optB88-vdW//rev-vdW-DF2 run on CH2CHCH2* on Pt(111) (remark: the same calculation in rev-vdW-DF2 missed its lab check) finished: formation energy ΔE_f with respect to gaseous CH4 and H2 = 1.66 eV
rev-vdW-DF2 run on CH3C(CH3)CH3 adsorbed on Al/Ru-terminated RuAl(110) (remark: this method missed its lab check; some starts fell apart, so it may be short-lived) finished: formation energy ΔE_f with respect to gaseous CH4 and H2 = 2.18 eV
RPBE//rev-vdW-DF2 run on CHCHCCH(O)CH2CH2CC* on Ir(100) (remark: the same calculation in rev-vdW-DF2 missed its lab check) finished: reaction energy to form it from the gases CH4, H2O and H2 = 9.45 eV
r2SCAN meta-GGA run on interstitial H near the interface of amorphous Al2O3 on ZnO(11-20), 1.8 Å into the amorphous Al2O3 from interface 1, bonded to 1 O at charge +1, bonded to 1 Al at charge -1, Fermi level at the VBM of ZnO, against H2 molecules (remark: one site in one model; not checked against measurements) finished: defect formation energy in charge state 0 = 2.27 eV, defect formation energy in charge state -1 = 3.10 eV
RPBE//rev-vdW-DF2 run on SiH3SiHSiH3/CO-covered δ-Ni2Si(100) (b < a < c, Ni-terminated, 5.7 CO/nm²), surface cell area 1.05 nm² (remark: the same calculation in rev-vdW-DF2 missed its lab check on clean surfaces; the layer rearranges into a higher form than its reference, and a lower one may exist; an adsorbate has partly split) finished: formation energy ΔE_f with respect to gaseous SiH4 and H2 = 0.10 eV
r2SCAN meta-GGA run on chlorine interstitial (Cl_i) in amorphous In-Zn oxide with In:Zn = 1:3, at a site where it rests at charge -1 as a chloride ion, with Cl bonded to Zn at 2.36 Å, Zn at 2.67 Å, Zn at 2.71 Å, Zn at 2.77 Å, Fermi level at the conduction band minimum, against ½Cl2 (remark: a learned potential made the glass; not checked against measurements; one site in one model; a lower form exists; includes a lasting rearrangement of the glass) finished: formation energy in charge state -1 = -0.27 eV
RPBE//rev-vdW-DF2 run on RhCl on O-precovered Rh(211) (15.0 O/nm²), surface cell area 1.07 nm² (remark: the same calculation in rev-vdW-DF2 missed its lab check on clean surfaces; the surface itself rearranges; the layer rearranges into a higher form than its reference, and a lower one may exist; the search may have missed a lower arrangement of the layer) finished: formation energy referenced to solid Rh and gas-phase HCl and H2 = 0.69 eV, adsorption energy difference from the bare surface (positive if weaker) = 1.45 eV
r2SCAN+rVV10//rev-vdW-DF2 run on Ti(N(CH3)2)3Cp adsorbed on Si-terminated C54-TiSi2(111) precovered with 17.6 Ti per nm², surface cell area 1.82 nm² (remark: the same calculation in rev-vdW-DF2 missed its lab check on clean surfaces) finished: E_form vs. Ti(N(CH3)2)3Cp(g) = -3.77 eV
r2SCAN meta-GGA run on Si on Hf's site near the interface of monoclinic HfO2(001) on amorphous SiO2, 3.9 Å into the monoclinic HfO2 from interface 1, at a site bonded to 7 O, Fermi level at the VBM of monoclinic HfO2, against Si and hcp Hf (remark: one site in one model; not checked against measurements) finished: defect formation energy in charge state 0 = 4.22 eV, defect formation energy in charge state -1 = 8.37 eV, defect formation energy in charge state -2 = 12.52 eV
rev-vdW-DF2 run on adsorbed Mo(PF3)2 on the Mo–Si-terminated t-MoSi2(110) surface (t = tetragonal) (remark: this method missed its lab check; a ligand is bound by another atom than usual) finished: E_form using solid Mo and HF, PH3 and H2 gases as references = -4.18 eV
r2SCAN meta-GGA run on interstitial O near the interface of amorphous HfO2 on amorphous Al2O3, 3.2 Å into the amorphous HfO2 from interface 2, bonded to 1 Al + 1 Hf + 1 O at charge +2, bonded to 1 Al + 2 Hf at charge -2, Fermi level at the VBM of amorphous HfO2, against O2 molecules (remark: one site in one model; includes a wider rearrangement of the stack; not converged with the cell's size; its depth differs with its charge; not checked against measurements) finished: defect formation energy in charge state +2 = 0.44 eV
RPBE//rev-vdW-DF2 run on Mo(NH3)P(PF3)2 bound to the (001) face of β-Mo2N terminated by both molybdenum and nitrogen (remark: the same calculation in rev-vdW-DF2 missed its lab check) finished: formation energy relative to Mo(s), HF(g), PH3(g), NH3(g) and H2(g) = -5.05 eV
rev-vdW-DF2 run on W(CH3)Br4* on W(110) (remark: this method missed its lab check; some starts fell apart, so it may be short-lived) finished: E_form using solid W and HBr, CH4 and H2 gases as references = -5.32 eV
r2SCAN+rVV10//rev-vdW-DF2 run on CH2CHCHCH adsorbed on Hf/N-terminated HfN(100) (remark: the same calculation in rev-vdW-DF2 missed its lab check) finished: formation energy ΔE_f with respect to gaseous CH4 and H2 = 3.60 eV
r2SCAN+rVV10//rev-vdW-DF2 run on atomic O on tetragonal-phase WSi2(112), Si termination, precovered by 9.6 O per nm², surface cell area 1.24 nm² (remark: the same calculation in rev-vdW-DF2 missed its lab check on clean surfaces; the surface itself rearranges; the layer rearranges into a lower form than its reference; the layer has a lower arrangement that the search missed; the search may have missed a lower arrangement of the layer; may include a further rebuilding of the surface) finished: formation energy ΔE_f with respect to gaseous H2O and H2 = -1.68 eV
r2SCAN+rVV10//rev-vdW-DF2 run on atomic H adsorbed on Co/Si-terminated CoSi(100) precovered with 15.4 H per nm², 1.56 nm² cell (remark: the same calculation in rev-vdW-DF2 missed its lab check on clean surfaces; the slab's lower magnetic state isn't used) finished: ΔE_f (vs. H2(g)) = -0.18 eV
r2SCAN meta-GGA run on near-interface H_i at the GaAs(001)/pseudomorphic In0.5Ga0.5P interface, 5.3 Å into the In0.5Ga0.5P from interface 1, bonded to 1 P at charge +1, bonded to 1 Ga at charge -1, Fermi level at the VBM of GaAs, against H2 molecules (remark: one site in one model; its depth differs with its charge; not checked against measurements) finished: defect formation energy in charge state +1 = 0.86 eV, defect formation energy in charge state -1 = 2.13 eV
HISS run on model 2 of the a-SiO2/a-InGaZnO4 interface with a nearby oxygen vacancy, interface 2, depth 5.7 Å into a-SiO2, first shell of 2 Si, Fermi energy at the a-InGaZnO4 VBM, molecular O2 as reference (remark: one site in one model; a lower state of another sort isn't counted; not checked against measurements) finished: defect formation energy in charge state +2 = 0.00 eV
r2SCAN+rVV10//rev-vdW-DF2 run on adsorbed CH2 on Ru(0001) (cyclopentadienyl precoverage 1.9 nm⁻²), surface cell area 1.59 nm² (remark: the same calculation in rev-vdW-DF2 missed its lab check on clean surfaces) finished: formation energy ΔE_f with respect to gaseous CH4 and H2 = 0.48 eV
rev-vdW-DF2 run on Al(CH3)2 adsorbed on Al-terminated θ-CuAl2(001) precovered with 3.8 (Cp) per nm², surface cell area 1.83 nm² (remark: this method missed its lab check on clean surfaces; the surface itself rearranges; an adsorbed state may be short-lived; the search may have missed a lower arrangement of the layer) finished: formation energy referenced to solid Al and gas-phase CH4 and H2 = 1.45 eV
r2SCAN+rVV10//rev-vdW-DF2 run on CH3CH(CH2)NCHCNC(CH3)CH3 on the mixed cobalt/silicon-terminated CoSi2 (110) surface (remark: the same calculation in rev-vdW-DF2 missed its lab check) finished: reaction energy to form it from the gases CH4, NH3 and H2 = 7.56 eV
r2SCAN+rVV10//rev-vdW-DF2 run on Ni(C2H4)Cl on Al-terminated NiAl(100) (remark: the same calculation in rev-vdW-DF2 missed its lab check) finished: E_form using solid Ni and CH4, HCl and H2 gases as references = -1.38 eV
DD-PBE0 run on oxygen interstitial (O_i) in amorphous In-Zn oxide with In:Zn = 2:1, site whose relaxed geometry at charge 0 is a peroxide anion, neighbors In at 2.11 and 2.23 Å for one O, Zn at 1.97 Å and In at 2.20 Å for its partner, E_F at the bottom of the conduction band, ½O2 as reference (remark: a learned potential made the glass; not checked against measurements, and a related check on crystals missed; one site in one model; includes a lasting rearrangement of the glass) finished: formation energy in charge state -2 = -1.36 eV
HSE06 hybrid DFT run on an O vacancy near the interface of amorphous La2O3 on amorphous SiO2, 0.8 Å into the amorphous La2O3 from interface 2, at a site bonded to 3 La + 1 Si, Fermi level at the VBM of amorphous La2O3, against O2 molecules (remark: one site in one model; the defect moves or rebonds away from this site; not converged with the cell's size; not checked against measurements) finished: defect formation energy in charge state +1 = 3.44 eV
HISS run on Ga vacancy near the pseudomorphic Al0.25Ga0.75N/GaN(0001) interface, 6.2 Å inside GaN from interface 1 (GaN Ga face (0001) against Al0.25Ga0.75N), bonded to 4 N, E_F at the top of the GaN valence band, μ_Ga = μ(α-Ga) (remark: one site in one model; a broken-symmetry spin state; a hybrid's energy for a metal is a doubtful reference; not checked against measurements) finished: defect formation energy in charge state +1 = 6.70 eV
rev-vdW-DF2 run on CCH(O)CHCHCH ring adsorbed on Cu(111) (remark: this method missed its lab check) finished: reaction energy to form it from the gases H2O, CH4 and H2 = 7.45 eV
r2SCAN meta-GGA run on interstitial O near the interface of SiO2 on Si0.5Ge0.5(001) strained to Si, 2.4 Å into the amorphous SiO2 from interface 1, bonded to 2 Si at charge 0, bonded to 2 Si at charge -2, Fermi level at the VBM of Si0.5Ge0.5, against O2 molecules (remark: one site in one model; includes a wider rearrangement of the stack; not converged with the cell's size; its depth differs with its charge; not checked against measurements) finished: defect formation energy in charge state -2 = -0.92 eV
HSE06 hybrid DFT run on H_i near SiO2 on polar-face 4H-SiC (model 3), 3.1 Å into the amorphous SiO2 from interface 1, the Si face, (0001), of 4H-SiC against SiO2, bonded to 1 O at charge +1, bonded to 1 Si at charge -1, Fermi level at the VBM of 4H-SiC, against H2 molecules (remark: one site in one model; not checked against measurements) finished: defect formation energy in charge state -1 = 3.47 eV
RPBE//rev-vdW-DF2 run on Cp adsorbed on Si-terminated MnP-type RhSi(011) (axes b < a < c) precovered with 12.6 Si per nm², surface cell area 1.58 nm² (remark: the same calculation in rev-vdW-DF2 missed its lab check on clean surfaces; the search may have missed a lower arrangement of the layer) finished: formation energy ΔE_f with respect to gaseous CH4 and H2 = 6.67 eV, adsorption energy difference from the bare surface (positive if weaker) = 0.22 eV
HISS run on Zr on Si's site near the interface of Hf0.5Zr0.5O2/SiO2 on Si(001), 0.8 Å into the amorphous SiO2 from interface 3, the second interface of SiO2 with Hf0.5Zr0.5O2, at a site bonded to 4 O, Fermi level at the VBM of Si, against hcp Zr and Si (remark: one site in one model; a hybrid's energy for a metal is a doubtful reference; not checked against measurements) finished: defect formation energy in charge state 0 = -0.28 eV
r2SCAN meta-GGA run on As on Si's site near the interface of Si4O5N2 on Si(001), 1.6 Å into the amorphous Si4O5N2 from interface 2, at a site bonded to 1 N + 3 O, Fermi level at the VBM of Si, against grey As and Si (remark: one site in one model; includes a wider rearrangement of the stack; not checked against measurements) finished: defect formation energy in charge state 0 = 4.75 eV, defect formation energy in charge state -1 = 5.56 eV
HSE06 hybrid DFT run on O-site F in amorphous In-Ga mixed oxide ([In]:[Ga] = 2:1), O site initially coordinated by four In (2.12, 2.15, 2.24, 2.26 Å), Fermi level at the CBM, chemical potentials from ½F2 and ½O2 (remark: a learned potential made the glass; not checked against measurements; one site in one model; it settled at another place or with other bonds; includes a lasting rearrangement of the glass) finished: formation energy in charge state +1 = -1.66 eV